Compound, Symmetry, Case, Theory, Magnetization M [μB/atom], experiment
LaCrCl2F4, I4/mmm, -1% biaxial strain in the (001) plane, SOGGA11, 0.38, -
Ru₂Sr₃O₇, No. 139, "(110)-plane biaxial strain: +2%, cell clamped out of plane", DFT-PBEsol, 0.30, -
Au2Co2TeO6, C2/m, on the lattice of Ag2Co2TeO6, DFT-HSE06, 0.55, -
Ir4Mn, C2/m, at 8 GPa, WC, 0.00, -
V₃PO₇, No. 160, uud spin arrangement, DFT-PBEsol, 0.18, -
Mo₂TaHfO₈, No. 12, -, DFT-PBEsol, 0.42, -
R-phase FeBiO₃, -, -, DFT (LDA), 0.00, "FeBiO3 (perovskite): saturation moment per atom = 0.01 μB (in a saturating field, 5 K, weak ferromagnetism of canted antiferromagnet, epitaxial film, SQUID magnetometry)"
VHfBaSrO₆, No. 216, FM state, DFT-PBEsol, 0.10, -
MgMnBr6, P312, -, DFT-PBEsol, 0.38, -
ZnMnAsO, P4/nmm, spins up-down-up-down, DFT-HSE06, 0.00, -
HgFe₅, No. 65, -, DFT (LDA), 1.96, -
RuF2I2, Cmmm, -, rVV10, 0.00, -